Simulation summary

| crystal | symmetry | functional | magnetization M [Bohr magnetons per atom] | experiment |
|---|---|---|---|---|
| CuNi2F6 | C2/m | PBE | 0.33 | - |
| Ba3MnPdO5 | C2/c | HSE06 | 0.00 | - |
| Bi2MgTiO6 | Cm | vdW-DF3-opt2 | 0.00 | - |
| ordered FeIn1.5Ga1.5S6 | P63 | r²SCAN | 0.00 | - |
| NaCoF3 | R3c | r²SCAN+U | 0.00 | - |
| LiTaIr2 | Fm-3m | r²SCAN | 0.00 | - |
| RbScO2 | R-3m | r²SCAN+U | 0.00 | - |
| AlVO4 (aluminum vanadate) | P6422 | PBE | 0.00 | - |
| MnAs | F-43m | r²SCAN | 2.00 | MnAs (NiAs type, P63/mmc): saturation moment per atom = 1.7 μB (extrapolated to 0 K, magnetization) |
| Rb2MnI6 | Fm-3m | PBE | 0.00 | - |
| PH3S | P21/c | r²SCAN+D4 | 0.00 | - |
| Pb2YSbO6 | C2/c | PBE | 0.00 | - |
| Li2ScAl | Fm-3m | PBE | 0.00 | - |
| AcTcGe | P4/nmm | r²SCAN | 0.00 | - |
| ordered Sc0.25Al0.75N | Pmn21 | r²SCAN | 0.00 | - |
| MnGeF6 | R-3 | PBEsol | 0.00 | - |
| LaRhP | I41md | r²SCAN | 0.00 | - |
| Pd2Cu4Sn | P4/nmm | r²SCAN | 0.00 | - |
| Na2NiSe2 | C2/m | r²SCAN+rVV10 | 0.00 | - |
| FeCo2 | I4/mmm | r²SCAN | 2.19 | - |
| Ta4B3C2 | Cmcm | PBE | 0.00 | - |
| NaLi2Sb | Fm-3m | r²SCAN+rVV10 | 0.00 | - |
| KAlSi | P-3m1 | r²SCAN | 0.00 | - |
| LiAl(CO3)2 | R-3 | r²SCAN+rVV10 | 0.00 | - |